DFT results

We ran r2SCAN + SOC on holes in AgPtF5 (C2/c) (remark: The undoped crystal's own electrons and holes change the coefficient by 10 μV/K or more up to 10²⁰ per cm³ at 600 K and up to 10²¹ at 900 K, and the second set's often at heavier doping and lower temperature too. Those values, of which some even have their sign reversed, hang on the gap, and on giving electrons and holes the same relaxation time. r2SCAN usually makes a gap too narrow. HSE06 gives these bands a gap of 1.82 eV; The holes are so heavy that they may hop rather than move in bands, which the calculation assumes) and found that its Seebeck coefficient at 600 K (doping 1e+18 per cm³) is -384 μV/K, its Seebeck coefficient at 600 K (doping 1e+19 per cm³) is -209 μV/K, its Seebeck coefficient at 600 K (doping 1e+20 per cm³) is 345 μV/K and its Seebeck coefficient at 600 K (doping 1e+21 per cm³) is 193 μV/K.
We ran HSE06 + SOC on holes in Li2BaSi (Pmmn) and found that its Seebeck coefficient at 600 K (doping 1e+18 per cm³) is 21 μV/K, its Seebeck coefficient at 600 K (doping 1e+19 per cm³) is 26 μV/K, its Seebeck coefficient at 600 K (doping 1e+20 per cm³) is 62 μV/K and its Seebeck coefficient at 600 K (doping 1e+21 per cm³) is 30 μV/K.
When holes in InSbS4 (P2/m) is calculated with HSE06 + SOC, the Seebeck coefficient at 600 K (doping 1e+18 per cm³) is 631 μV/K, the Seebeck coefficient at 600 K (doping 1e+19 per cm³) is 433 μV/K, the Seebeck coefficient at 600 K (doping 1e+20 per cm³) is 242 μV/K and the Seebeck coefficient at 600 K (doping 1e+21 per cm³) is 105 μV/K.
When electron carriers in molybdite (MoO3) is calculated with HSE06 + SOC, the Seebeck coefficient at 600 K (doping 1e+18 per cm³) is -684 μV/K, the Seebeck coefficient at 600 K (doping 1e+19 per cm³) is -486 μV/K, the Seebeck coefficient at 600 K (doping 1e+20 per cm³) is -290 μV/K and the Seebeck coefficient at 600 K (doping 1e+21 per cm³) is -109 μV/K.
We ran r2SCAN + SOC on holes in SnO (Cmce) and found that its Seebeck coefficient at 600 K (doping 1e+18 per cm³) is 664 μV/K, its Seebeck coefficient at 600 K (doping 1e+19 per cm³) is 467 μV/K, its Seebeck coefficient at 600 K (doping 1e+20 per cm³) is 276 μV/K and its Seebeck coefficient at 600 K (doping 1e+21 per cm³) is 123 μV/K.
We ran HSE06 + SOC on electrons in BaLaMgSbO6 (F-43m) and found that its Seebeck coefficient at 600 K (doping 1e+18 per cm³) is -605 μV/K, its Seebeck coefficient at 600 K (doping 1e+19 per cm³) is -409 μV/K, its Seebeck coefficient at 600 K (doping 1e+20 per cm³) is -223 μV/K and its Seebeck coefficient at 600 K (doping 1e+21 per cm³) is -62 μV/K.
When holes in CaSn4Te5 (Immm) is calculated with HSE06 + SOC, the Seebeck coefficient at 600 K (doping 1e+18 per cm³) is 360 μV/K, the Seebeck coefficient at 600 K (doping 1e+19 per cm³) is 216 μV/K, the Seebeck coefficient at 600 K (doping 1e+20 per cm³) is 145 μV/K and the Seebeck coefficient at 600 K (doping 1e+21 per cm³) is 52 μV/K.
When valence-band holes in monoclinic GeIrTe (P21/c) is calculated with r2SCAN + SOC (remark: The undoped crystal's own electrons and holes change the coefficient by 10 μV/K or more up to 10¹⁸ per cm³ at 900 K, and the second set's often at heavier doping and lower temperature too. Those values hang on the gap, and on giving electrons and holes the same relaxation time. r2SCAN usually makes a gap too narrow. HSE06 gives these bands a gap of 1.32 eV), the Seebeck coefficient at 600 K (doping 1e+18 per cm³) is 638 μV/K, the Seebeck coefficient at 600 K (doping 1e+19 per cm³) is 441 μV/K, the Seebeck coefficient at 600 K (doping 1e+20 per cm³) is 254 μV/K and the Seebeck coefficient at 600 K (doping 1e+21 per cm³) is 110 μV/K.
We ran HSE06 + SOC on valence-band holes in orthorhombic Ti7Sn3O20 (Cmmm) and found that its Seebeck coefficient at 600 K (doping 1e+18 per cm³) is 651 μV/K, its Seebeck coefficient at 600 K (doping 1e+19 per cm³) is 453 μV/K, its Seebeck coefficient at 600 K (doping 1e+20 per cm³) is 260 μV/K and its Seebeck coefficient at 600 K (doping 1e+21 per cm³) is 99 μV/K.
We ran HSE06 + SOC on valence-band holes in monoclinic GeAs and found that its Seebeck coefficient at 600 K (doping 1e+18 per cm³) is 552 μV/K, its Seebeck coefficient at 600 K (doping 1e+19 per cm³) is 354 μV/K, its Seebeck coefficient at 600 K (doping 1e+20 per cm³) is 163 μV/K and its Seebeck coefficient at 600 K (doping 1e+21 per cm³) is 40 μV/K.
We ran r2SCAN + SOC on electron carriers in monoclinic LaTaO4 (P21/c) and found that its Seebeck coefficient at 600 K (doping 1e+18 per cm³) is -726 μV/K, its Seebeck coefficient at 600 K (doping 1e+19 per cm³) is -528 μV/K, its Seebeck coefficient at 600 K (doping 1e+20 per cm³) is -331 μV/K and its Seebeck coefficient at 600 K (doping 1e+21 per cm³) is -142 μV/K.
When electron carriers in tetragonal SmSF (P4/nmm) is calculated with HSE06, the Seebeck coefficient at 600 K (doping 1e+18 per cm³) is -471 μV/K, the Seebeck coefficient at 600 K (doping 1e+19 per cm³) is -276 μV/K and the Seebeck coefficient at 600 K (doping 1e+20 per cm³) is -107 μV/K.
When electron carriers in tetragonal Ag2MgSiSe4 (I-42m) is calculated with HSE06 + SOC, the Seebeck coefficient at 600 K (doping 1e+18 per cm³) is -366 μV/K, the Seebeck coefficient at 600 K (doping 1e+19 per cm³) is -180 μV/K and the Seebeck coefficient at 600 K (doping 1e+20 per cm³) is -56 μV/K.
When electron carriers in cubic VFeRuAl (F-43m) is calculated with HSE06 + SOC, the Seebeck coefficient at 600 K (doping 1e+18 per cm³) is -553 μV/K, the Seebeck coefficient at 600 K (doping 1e+19 per cm³) is -360 μV/K, the Seebeck coefficient at 600 K (doping 1e+20 per cm³) is -177 μV/K and the Seebeck coefficient at 600 K (doping 1e+21 per cm³) is -57 μV/K.
We ran HSE06 + SOC on electrons in SnGeTe2 (R3m) and found that its Seebeck coefficient at 600 K (doping 1e+18 per cm³) is -91 μV/K, its Seebeck coefficient at 600 K (doping 1e+19 per cm³) is -139 μV/K, its Seebeck coefficient at 600 K (doping 1e+20 per cm³) is -194 μV/K and its Seebeck coefficient at 600 K (doping 1e+21 per cm³) is -75 μV/K.
When holes in Ba2PtHfO6 (Fm-3m) is calculated with r2SCAN + SOC, the Seebeck coefficient at 600 K (doping 1e+18 per cm³) is 782 μV/K, the Seebeck coefficient at 600 K (doping 1e+19 per cm³) is 584 μV/K, the Seebeck coefficient at 600 K (doping 1e+20 per cm³) is 386 μV/K and the Seebeck coefficient at 600 K (doping 1e+21 per cm³) is 192 μV/K.
We ran HSE06 + SOC on valence-band holes in monoclinic CaVF7 (P21/m) (remark: The holes are so heavy that they may hop rather than move in bands, which the calculation assumes) and found that its Seebeck coefficient at 600 K (doping 1e+18 per cm³) is 847 μV/K, its Seebeck coefficient at 600 K (doping 1e+19 per cm³) is 649 μV/K, its Seebeck coefficient at 600 K (doping 1e+20 per cm³) is 450 μV/K and its Seebeck coefficient at 600 K (doping 1e+21 per cm³) is 252 μV/K.
When electron carriers in tetragonal RbZn4P3 (P4/mmm) is calculated with r2SCAN + SOC (remark: The undoped crystal's own electrons and holes change the coefficient by 10 μV/K or more up to 10¹⁸ per cm³ at 600 K and up to 10¹⁹ at 900 K, and the second set's often at heavier doping and lower temperature too. Those values hang on the gap, and on giving electrons and holes the same relaxation time. r2SCAN usually makes a gap too narrow. HSE06 gives these bands a gap of 0.96 eV), the Seebeck coefficient at 600 K (doping 1e+18 per cm³) is -320 μV/K, the Seebeck coefficient at 600 K (doping 1e+19 per cm³) is -276 μV/K and the Seebeck coefficient at 600 K (doping 1e+20 per cm³) is -92 μV/K.
We ran HSE06 + SOC on electron carriers in hexagonal BaSrAs2 (P-62m) and found that its Seebeck coefficient at 600 K (doping 1e+18 per cm³) is -570 μV/K, its Seebeck coefficient at 600 K (doping 1e+19 per cm³) is -376 μV/K, its Seebeck coefficient at 600 K (doping 1e+20 per cm³) is -211 μV/K and its Seebeck coefficient at 600 K (doping 1e+21 per cm³) is -74 μV/K.
We ran r2SCAN + SOC on electron carriers in β-KSiH3 and found that its Seebeck coefficient at 600 K (doping 1e+18 per cm³) is -625 μV/K, its Seebeck coefficient at 600 K (doping 1e+19 per cm³) is -430 μV/K, its Seebeck coefficient at 600 K (doping 1e+20 per cm³) is -257 μV/K and its Seebeck coefficient at 600 K (doping 1e+21 per cm³) is -138 μV/K.
When electrons in AgCoS2 (R-3m) is calculated with r2SCAN + SOC (remark: The undoped crystal's own electrons and holes change the coefficient by 10 μV/K or more up to 10¹⁸ per cm³ at 600 K and up to 10¹⁹ at 900 K, and the second set's often at heavier doping and lower temperature too. Those values hang on the gap, and on giving electrons and holes the same relaxation time. r2SCAN usually makes a gap too narrow. HSE06 gives these bands a gap of 1.23 eV), the Seebeck coefficient at 600 K (doping 1e+18 per cm³) is -526 μV/K, the Seebeck coefficient at 600 K (doping 1e+19 per cm³) is -450 μV/K, the Seebeck coefficient at 600 K (doping 1e+20 per cm³) is -260 μV/K and the Seebeck coefficient at 600 K (doping 1e+21 per cm³) is -112 μV/K.
When electron carriers in monoclinic Ca3Ga2N4 (C2/c) is calculated with HSE06 + SOC, the Seebeck coefficient at 600 K (doping 1e+18 per cm³) is -418 μV/K, the Seebeck coefficient at 600 K (doping 1e+19 per cm³) is -228 μV/K and the Seebeck coefficient at 600 K (doping 1e+20 per cm³) is -85 μV/K.
When electron carriers in tetragonal AgMg2AlSe4 (I-42m) is calculated with r2SCAN + SOC, the Seebeck coefficient at 600 K (doping 1e+18 per cm³) is -376 μV/K, the Seebeck coefficient at 600 K (doping 1e+19 per cm³) is -189 μV/K and the Seebeck coefficient at 600 K (doping 1e+20 per cm³) is -59 μV/K.
When valence-band holes in tetragonal Cu2InAlTe4 (I-42m) is calculated with HSE06 + SOC, the Seebeck coefficient at 600 K (doping 1e+18 per cm³) is 544 μV/K, the Seebeck coefficient at 600 K (doping 1e+19 per cm³) is 348 μV/K, the Seebeck coefficient at 600 K (doping 1e+20 per cm³) is 169 μV/K and the Seebeck coefficient at 600 K (doping 1e+21 per cm³) is 59 μV/K.